Computed values

When TiO2 (I41/amd) is measured, a = 3.793, c = 9.512 Å (anatase) and the density is 3.84 g/cm³ (anatase, theoretical density). At the HSE06 level, anatase TiO2 shows a cell length a of 3.760 Å, a cell parameter along the c axis of 9.588 Å, a density of 3.913 g/cm³, a mean nearest-neighbour distance of 1.926 Å and a shortest interatomic distance d_min of 1.926 Å.
At the GGA-PBEsol level, a Ti-for-Sn substitution (TiSn) in Sc3SnO [C2/m] (1 out of 6) shows a cell length a of 8.787 Å, a length of lattice vector b of 8.787 Å, a cell parameter along the c axis of 4.396 Å, a ⟨d⟩ from the doped site to its 12 NNs of 3.046 Å and a relative change in volume per atom of -0.290 %.
At the r²SCAN level, Ge4Si27As [Cm] shows a cell length a of 12.72 Å, a length of lattice vector b of 15.41 Å and a cell parameter along the c axis of 9.233 Å.
According to r²SCAN, TiPd4Al3 [R-3m] has a cell length a of 4.361 Å, a cell parameter along the c axis of 21.27 Å, a density of 7.884 g/cm³, a mean nearest-neighbour distance of 2.643 Å and a shortest interatomic distance d_min of 2.628 Å.
At the r²SCAN level, ZrTa2C3 [I4/mmm] shows a cell length a of 3.213 Å and a cell parameter along the c axis of 13.60 Å.
At the r²SCAN level, Y2RuIr3Si4 [P-4m2] shows a cell length a of 4.158 Å and a cell parameter along the c axis of 9.595 Å.
According to r²SCAN, a Ga-for-Ge substitution (GaGe) in Nb4GeC2Sb [P-6m2] (1 out of 4) has a cell length a of 3.295 Å, a cell parameter along the c axis of 12.89 Å, a ⟨d⟩ from the doped site to its 6 NNs of 2.765 Å and a relative change in volume per atom of 0.005 %.
According to r²SCAN, a Pb-for-In substitution (PbIn) (site 1 of 3) in In3GaAl3P7 [Imm2] (1 out of 6) has a cell length a of 3.998 Å, a length of lattice vector b of 4.011 Å, a cell parameter along the c axis of 40.09 Å, a ⟨d⟩ from the doped site to its 4 NNs of 2.695 Å and a relative change in volume per atom of 1.566 %.
According to r²SCAN, CaCo2SiP [I4mm] has a cell length a of 3.802 Å, a cell parameter along the c axis of 9.793 Å, a density of 5.091 g/cm³, a mean nearest-neighbour distance of 2.375 Å and a shortest interatomic distance d_min of 2.220 Å.
According to HSE06, Fr2Sb3 [Fmmm] has a cell length a of 10.48 Å, a length of lattice vector b of 11.53 Å, a cell parameter along the c axis of 17.39 Å, a density of 5.132 g/cm³, a mean nearest-neighbour distance of 3.304 Å and an average nearest-neighbor distance around Sb (CN = 2) of 2.765 Å.
At the r²SCAN level, Y3ScO6 [R-3] shows a cell length a of 9.451 Å, a cell parameter along the c axis of 10.97 Å, a density of 4.787 g/cm³, a mean nearest-neighbour distance of 2.154 Å and an average nearest-neighbor distance around Y (CN = 6) of 2.285 Å.
At the r²SCAN level, Zr4BTe4 [C2/m] shows a cell length a of 13.59 Å, a length of lattice vector b of 3.825 Å and a cell parameter along the c axis of 10.01 Å.
At the r2SCAN+D3(BJ) level, a vanadium-for-Sn substitution (site 2 of 2) in HfNbSn2S8 [P3m1] (1 out of 6) shows a cell length a of 3.583 Å, a cell parameter along the c axis of 23.57 Å, a ⟨d⟩ from the doped site to its 6 NNs of 2.413 Å and a relative change in volume per atom of -1.184 %.
According to r²SCAN, a Sr-for-Ba substitution (SrBa) (next to 8 As and 6 Pd) in Ba2Pd3As3 [Immm] (1 out of 8) has a cell length a of 4.450 Å, a length of lattice vector b of 4.496 Å, a cell parameter along the c axis of 36.14 Å, a ⟨d⟩ from the doped site to its 14 NNs of 3.391 Å and a relative change in volume per atom of -0.935 %.
At the r²SCAN level, Sr4Mg3 [Cmmm] shows a cell length a of 6.730 Å, a length of lattice vector b of 11.66 Å and a cell parameter along the c axis of 7.131 Å.
At the r²SCAN level, a Li-for-Cu substitution (LiCu) in RuCu3Al8 [Pm-3m] (1 out of 6) shows a cell length a of 5.808 Å, a ⟨d⟩ from the doped site to its 8 NNs of 2.628 Å and a relative change in volume per atom of 1.591 %.
According to r²SCAN, Hg substituting for Ga (3-fold site) in Ga2AlN2P [P63mc] (25% Hg) has a cell length a of 3.380 Å, a cell parameter along the c axis of 17.41 Å, a ⟨d⟩ from the doped site to its 3 NNs of 2.216 Å and a relative change in volume per atom of 5.017 %.
At the r²SCAN level, a Ta-for-Y substitution (TaY) (next to 3 As, 2 Bi and 1 Se) in Y4BiAs2Se [P2/m] (1 out of 16) shows a cell length a of 7.221 Å, a length of lattice vector b of 4.149 Å, a cell parameter along the c axis of 7.311 Å, a ⟨d⟩ from the doped site to its 6 NNs of 2.894 Å and a relative change in volume per atom of -1.711 %.
At the r²SCAN level, a Br-for-N substitution (BrN) in rock-salt GaN [Fm-3m] (1 out of 27) shows a cell length a of 4.285 Å, a ⟨d⟩ from the doped site to its 6 NNs of 2.407 Å and a relative change in volume per atom of 4.899 %.
According to GGA-PBEsol, a C-for-O substitution (CO) (site 3 of 8) in SiO2 [P1] (1 out of 32) has a cell length a of 4.970 Å, a length of lattice vector b of 7.135 Å, a cell parameter along the c axis of 7.147 Å, a ⟨d⟩ from the doped site to its 2 NNs of 1.804 Å and a relative change in volume per atom of 1.147 %.
According to r²SCAN, a Sb-for-As substitution (SbAs) (site 3 of 4) in In2Al5P3As4 [R3m] (1 out of 12) has a cell length a of 4.057 Å, a cell parameter along the c axis of 69.58 Å, a ⟨d⟩ from the doped site to its 4 NNs of 2.657 Å and a relative change in volume per atom of 1.235 %.
According to HSE06, LaVO4 [P4/nbm] has a cell length a of 5.783 Å, a cell parameter along the c axis of 4.774 Å, a density of 5.280 g/cm³, a mean nearest-neighbour distance of 1.847 Å and a shortest interatomic distance d_min of 1.711 Å.
At the r²SCAN level, a W-for-Nb substitution (WNb) in A15 Nb3Rh (with 16.7% tungsten) shows a cell length a of 5.116 Å, a ⟨d⟩ from the doped site to its 14 NNs of 2.970 Å and a relative change in volume per atom of -1.841 %.
According to r²SCAN, ZrIrPtZn [I-4m2] has a cell length a of 4.152 Å, a cell parameter along the c axis of 7.394 Å, a density of 14.17 g/cm³, a mean nearest-neighbour distance of 2.780 Å and a shortest interatomic distance d_min of 2.780 Å.